Within HSE06 hybrid DFT, the (001) face of HfMn4As2 (P42/mnm, tetragonal) (9.4 Å thick) is found to have a density of states within about 0.2 eV of the Fermi level of 0.287 states/eV per atom, a spin polarisation near the Fermi level of -30.35 % and a largest spin moment on one atom of 3.813 μB. Within rVV10, Fe2Te (P-3m1) is found to have a density of states within about 0.2 eV of the Fermi level of 1.012 states/eV per atom, a spin polarisation near the Fermi level of -33.42 %, a largest spin moment on one atom of 2.201 μB, an orbital moment of the most magnetic element of 0.047 μB, a shear modulus (Hill average) of 22.97 GPa and a Young's modulus (Hill average) of 58.82 GPa. Cu2HfP2 (P-3m1, trigonal) was studied in vdW-DF2, where its density of states within about 0.2 eV of the Fermi level equals 0.120 states/eV per atom. The (101) face of CaHf4Zn5 (P4/mmm, tetragonal) (13.0 Å thick) was studied in HSE06 hybrid DFT, where its density of states within about 0.2 eV of the Fermi level equals 0.457 states/eV per atom. The (010) surface of MnPt2Zn8 (Immm) (10.5 Å film) was studied in SOGGA (remark: not the ground state), where its density of states within about 0.2 eV of the Fermi level equals 0.400 states/eV per atom and its largest spin moment on one atom equals 3.655 μB. The (110) face of Heusler TiCo2Si (6.0 Å thick) was studied in DFT (PBEsol), where its density of states within about 0.2 eV of the Fermi level equals 0.740 states/eV per atom, its spin polarisation near the Fermi level equals -2.82 % and its largest spin moment on one atom equals 0.213 μB. The (11-20) face of Hf4C2AsTe (P-6m2, hexagonal) (6.9 Å thick) was studied in DFT (PBEsol), where its density of states within about 0.2 eV of the Fermi level equals 0.476 states/eV per atom. Within BEEF-vdW, the (0001) face of Fe3As (P63/mmc, hexagonal) (6.3 Å thick) is found to have a density of states within about 0.2 eV of the Fermi level of 0.980 states/eV per atom, a spin polarisation near the Fermi level of -20.30 % and a largest spin moment on one atom of 2.641 μB. The (110) face of Y4Ag3Zn (P4/mmm, tetragonal) (10.1 Å thick) was studied in DFT (PBEsol), where its density of states within about 0.2 eV of the Fermi level equals 0.953 states/eV per atom. Within optB88-vdW, LaPdNiGe2 (P4/nmm, tetragonal) is found to have a density of states within about 0.2 eV of the Fermi level of 0.609 states/eV per atom. Ir3Cu4Al3 (P2/m, monoclinic) was studied in r²SCAN+SOC, where its density of states within about 0.2 eV of the Fermi level equals 0.463 states/eV per atom. Within r²SCAN+SOC, the (11-20) surface of Ti4AuC2As (P-6m2) (7.7 Å film) is found to have a density of states within about 0.2 eV of the Fermi level of 0.579 states/eV per atom. Within DFT (PBEsol), a (101)-oriented film of LaSc5Zn4 (~10 Å thick, indexed on the ordered crystal's axes, outermost Sc replaced by Mg) is found to have a density of states within about 0.2 eV of the Fermi level of 1.083 states/eV per atom. Within BEEF-vdW, a (101) film of Ru2PtAl3 (about 11 Å thick ({310} on the underlying cubic axes)) is found to have a density of states within about 0.2 eV of the Fermi level of 0.500 states/eV per atom. HoCuPb (P63mc, hexagonal) was studied in DFT (PBEsol) (remark: doubtful), where its density of states within about 0.2 eV of the Fermi level equals 1.335 states/eV per atom. Within DFT (PBEsol), Ta4Mo5 (I4/mmm, tetragonal) is found to have a density of states within about 0.2 eV of the Fermi level of 0.594 states/eV per atom, a shear modulus (Hill average) of 101.5 GPa, a Young's modulus (Hill average) of 267.8 GPa, an elastic constant C11 of 410.6 GPa, an elastic constant C12 of 171.3 GPa and an elastic constant C13 of 158.7 GPa.